DFT results

With DFT (PBEsol), we obtain for hcp Pb in P63/mmc (remark: not checked against measurements; the lattice has imaginary phonons at 295 K in one or more functionals) a square of the intraband plasma energy along the a axis of 76.5 eV² and a (ħω_p,c)² of 85.7 eV². Calculations on wz-AlN with a cation-site B concentration of 6.25% (stress-free, Al45B3N48 SQS supercell, one configuration) with DFT-LDA yield a stiffened longitudinal acoustic velocity along c of 11.10 km s⁻¹. With B3LYP-D4/C-PCM, we obtain for the intermediate in the aqueous cleavage of the Si-C bond of Si(OH)3-CH2SiH3 (a cluster model of SiC or SiCO) by HF (1 further explicit water, etchant at 1 mol/L, dissociative path; at this point: with the bond broken and nothing in its place) a distance between the central Si and the leaving C of 3.723 Å. Calculations on oxidation by aqueous H2O2 of the Si–H bond in SiGe modeled as a Si(GeH3)2(OH)–H cluster (3 extra explicit H2O, [etchant] = 1 M, multistep oxidation pathway) with ωB97M-V/C-PCM//B3LYP-D4 (remark: this method missed its lab check) yield a Gibbs energy change ΔG for forming the prereaction complex from the separated reactants at 25 °C of 26.1 kJ mol⁻¹, a ΔG of the adduct intermediate with respect to the separate reactants at 25 °C of 85.3 kJ mol⁻¹, a G(TS2) − G(separated reactants) for H–O bond making, Si–H and O–O bond breaking and H transfer at 25 °C of 116.3 kJ mol⁻¹ and a G(product complex) − G(separated reactants) at 25 °C of -422.8 kJ mol⁻¹. Calculations on one Co atom on free-standing pristine monolayer 1H-WSe2, at 2% biaxial tension (where it lands, in a periodic sheet of 81 atoms) with HSE06+rVV10 on r²SCAN+rVV10 geometries yield an ε_HOMO relative to E_vac on the atom's side of -4.45 eV and a LUMO energy referenced to vacuum at the atom-bearing face of -3.73 eV. Calculations on a single Cu adatom at a B step (with a triangular microfacet), with Ni in every second site of its edge, of Cu(111) with RPBE (remark: the same calculation in r2SCAN+rVV10 missed its lab check on metal adatoms; the added element's arrangement is assumed) yield an energy change on adsorbing a free atom at the step's foot (negative if bound) of -2.882 eV. With DFT (r2SCAN), we obtain for Fe at an interstitial site (Fe(i)) in α-silicon nitride (remark: a lower state may be missing) a number of unpaired spins in charge state +2 of 4, a number of unpaired spins in charge state +1 of 3, a number of unpaired spins in charge state 0 of 2, a number of unpaired spins in charge state -2 of 0.0, a number of unpaired spins in charge state -3 of 1 and a number of unpaired spins in charge state -4 of 0.0. Calculations on the reaction OH* + FC6H4NH2 → C6H5FN* + H2O on amorphous HfO2 with 6.7 OH per nm² (1.19 nm² cell, gas at 10 Pa) with transition-state theory on HSE06-D3(BJ)//r²SCAN+rVV10 (remark: r2SCAN+rVV10 missed its lab check on sticking probabilities; a lower path may exist; one patch of a glass that a learned potential made) yield a log10 of the net turnover frequency in s⁻¹ at 150 °C, neglecting competing reactions of -4.0, a log10 of the net turnover frequency in s⁻¹ at 250 °C, neglecting competing reactions of -0.5, a log10 of the net turnover frequency in s⁻¹ at 350 °C, neglecting competing reactions of 0.2 and a log10 of the net turnover frequency in s⁻¹ at 450 °C, neglecting competing reactions of 0.5. Calculations on initially bare amorphous InGaZnO4, after adsorbing 1.7 HF per nm² (1.16 nm² cell) with r²SCAN+rVV10 (remark: a rebuilt layer, which a real surface needn't reach; one patch of a glass that a learned potential made) yield a number of cleaved back bonds in the supercell of 1. With hybrid DFT (HSE06), we obtain for an O vacancy near the interfaces of HfO2 over SiO2 on Si(001) (interface 4 between the lower (001) face of Si and amorphous SiO2, 2.6 Å into the SiO2, 2 Si nearest neighbours) (remark: one site in one model; this method missed its lab check) a Fermi contact coupling of 29Si at the atom carrying the most spin, charge state +1 of -1281.1 MHz. With r²SCAN+rVV10, we obtain for the reaction [C4H7O]* + Mo(PhEt)2 → [C4H7O]Mo(PhEt)* + PhEt (Mo(PhEt)2 = bis(ethylbenzene)molybdenum) at a full inhibitor layer of butanal (bound by butanal → C4H7O* + ½ H2; 4.0 per nm²), less one molecule per cell, on W (110), bare (surface cell area 1.48 nm²) (remark: not checked against measurements; from a constrained structure, not a true saddle; the true top may be higher) an E_TS relative to the separated reactants of 0.43 eV and an activation energy from the adsorbed state of 1.55 eV. Calculations on a single silver atom substituted into the ruthenium lattice 4.6 Å beneath the (10-10) face with r²SCAN+rVV10 on rescaled rev-vdW-DF2 geometries (remark: the same calculation in rev-vdW-DF2 missed its lab check on pure metals) yield a substitution energy of Ag for Ru relative to bulk Ag and bulk Ru of 1.81 eV.